Calculations on r-TiO2 (rutile phase) ((110)-oriented film under 0% biaxial strain, space group I212121, axes of the ideal rutile cell with a ≤ b) with PBEsol (remark: not checked against measurements; its symmetry isn't settled) yield a lattice constant a of 4.593 Å, a lattice constant b of 4.593 Å, a lattice constant c of 2.939 Å and a volume per formula unit of 31.00 Å³. With r²SCAN+rVV10, we obtain for rutile TiO2 with 1 In for Ti and 1 Sb for Ti in 8 formula units (lowest arrangement found, stress-free, space group Cm, the ideal rutile cell's axes a ≤ b) (remark: not checked against measurements) a lattice constant a of 4.639 Å, a lattice constant b of 4.639 Å, a lattice constant c of 3.017 Å, a volume per formula unit of 32.48 Å³ and a largest deviation of a cell angle from 90° of 0.2 degrees.